Computed values

DFT (PBEsol) predicts that a 2D sheet of NbMn₂S₆ has a WF of 5.60 eV.

BLYP gives Se substituting for B in Sc2TiRh5B2 [P4/mbm] (1 in 8) (remark: doubtful: it includes the strain energy of another functional's geometry) an energy of substitution of 1.81 eV.

BEEF-vdW gives a thin film exposing the (112̄0) face of barium hexafluoronickelate(IV) (thickness ≈ 11 Å, Br substituted for the outermost F) a WF of 5.20 eV.

MACE-MPA-0 (machine-learned potential) gives YGaAl₂ [P4/mmm, No. 123] a mean atomic volume of 19.4 Å3/atom.

DFT (r2SCAN) gives YbB6 [Pm-3m] a ΔEf of -0.55 eV atom⁻¹.

DFT (LDA) gives a neutral Zr vacancy (next to 2 Y and 10 Zr) in YZr11 [P6/mmm] (36-atom cell, Zr-rich) (remark: doubtful: it includes the strain energy of another functional's geometry) an E_form of 2.53 eV.

DFT (PBEsol) gives a thin film exposing the (110) face of Nb₈Pt (thickness ≈ 14 Å, Ti substituted for the outermost Nb) a WF of 4.39 eV.

DFT (r2SCAN) gives a neutral Ga antisite on the vanadium site in VRh₂Ga [I4/mmm, No. 139] (periodic cell with 32 atoms) an average outward movement of the atoms coordinating the defect site of 0.018 Å and a maximum displacement of a host atom from its unrelaxed position of 0.051 Å.